Computed values

At the r2SCAN meta-GGA level, tantalum tin carbide (Ta3SnC2) [P63/mmc] shows a bare intraband plasma frequency ħω_p of 4.70 eV, a smallest eigenvalue of the unscreened plasma frequency tensor of 3.98 eV, an energy of the lowest plasmon mode of 21.22 eV, a LSPR quality factor −ε′/ε″ (λ = 633 nm) of 0.24, a solar absorptance α_s (opaque) of 36 % and a visible light transmittance of a 10 nm film of 21 %.

According to r2SCAN meta-GGA, hafnium carbide (Hf2C) [Fd-3m] has a bare intraband plasma frequency ħω_p of 2.79 eV, an energy of the lowest plasmon mode of 17.13 eV, a LSPR quality factor −ε′/ε″ (λ = 633 nm) of 0.05, a solar absorptance α_s (opaque) of 46 %, a visible light transmittance of a 10 nm film of 31 % and an average interband ε₂ between 800 and 2500 nm of 36.

At the r2SCAN meta-GGA level, Pd6GeSb2 [P-62m] shows a bare intraband plasma frequency ħω_p of 4.26 eV, a smallest eigenvalue of the unscreened plasma frequency tensor of 4.17 eV, an energy of the lowest plasmon mode of 15.78 eV, a LSPR quality factor −ε′/ε″ (λ = 633 nm) of 0.15, a solar absorptance α_s (opaque) of 41 % and a visible light transmittance of a 10 nm film of 22 %.

At the r2SCAN meta-GGA level, the Mn-Pd-Au-In compound MnPdAuIn [F-43m] shows a bare intraband plasma frequency ħω_p of 7.33 eV, an energy of the lowest plasmon mode of 11.28 eV, a LSPR quality factor −ε′/ε″ (λ = 633 nm) of 2.2, a solar absorptance α_s (opaque) of 29 %, a visible light transmittance of a 10 nm film of 60 % and an average interband ε₂ between 800 and 2500 nm of 18.

According to r2SCAN meta-GGA, the La-Ni-Cu compound La3Ni2Cu3 [Cmcm] has a bare intraband plasma frequency ħω_p of 2.72 eV, a smallest eigenvalue of the unscreened plasma frequency tensor of 2.18 eV, an energy of the lowest plasmon mode of 11.29 eV, a LSPR quality factor −ε′/ε″ (λ = 633 nm) of 0.26, a solar absorptance α_s (opaque) of 39 % and a visible light transmittance of a 10 nm film of 25 %.

According to r2SCAN meta-GGA, yttrium copper phosphide (YCu3P2) [C2/m] has a bare intraband plasma frequency ħω_p of 2.48 eV, a smallest eigenvalue of the unscreened plasma frequency tensor of 2.31 eV, an energy of the lowest plasmon mode of 16.80 eV, a solar absorptance α_s (opaque) of 54 %, a visible light transmittance of a 10 nm film of 28 % and a spectral width of the hyperbolic regime of 0.00 eV.

At the r2SCAN meta-GGA level, the Pd-Pt-Zn compound Pd4Pt2Zn [C2/m] shows a bare intraband plasma frequency ħω_p of 3.88 eV, a smallest eigenvalue of the unscreened plasma frequency tensor of 3.56 eV, a LSPR quality factor −ε′/ε″ (λ = 633 nm) of 0.85, a solar absorptance α_s (opaque) of 26 %, a visible light transmittance of a 10 nm film of 21 % and a spectral width of the hyperbolic regime of 0.00 eV.

According to r2SCAN meta-GGA, cubic perovskite SrTaO3 has a bare intraband plasma frequency ħω_p of 5.01 eV, an energy of the lowest plasmon mode of 2.63 eV, a spectral width of the transmission window above the plasmon of 1.83 eV, a LSPR quality factor −ε′/ε″ (λ = 633 nm) of 3.4, a solar absorptance α_s (opaque) of 35 % and a visible light transmittance of a 10 nm film of 85 %.